First-principles data

At the HSE06 level, PtNb₂Ta₂ (space group Cm) shows a computed band-gap energy of 0.00 eV.

According to PBEsol+DMFT, In₂Mn₃VC₂ (space group P3m1) has a computed band-gap energy of 0.00 eV.

According to DSH, As2OS2 (space group Cmc21) has a computed band-gap energy of 1.89 eV.

According to HSE06, InB₄P₄Sb (space group I4̄) (on the lattice of GaB4P4Sb) has a computed band-gap energy of 1.66 eV.

At the DD-r2SCANH level, ZnMg₃O₄ (space group Pmmm) shows a computed band-gap energy of 6.36 eV.

In experiments on unstrained AlSb (phase not stated), the band gap is 1.6 eV (indirect, conduction minimum at X). According to PBEsol, aluminum antimonide (AlSb) (space group P6₃/mmc) (+2% biaxial strain in the (0001) plane, other dimensions held) has a computed band-gap energy of 0.00 eV.

According to r2SCAN+rVV10, AgPt₃ (space group P6̄m2) has a computed band-gap energy of 0.00 eV.

According to PBEsol, PbMg₂SiP₄ (space group I4̄) has a computed band-gap energy of 0.85 eV.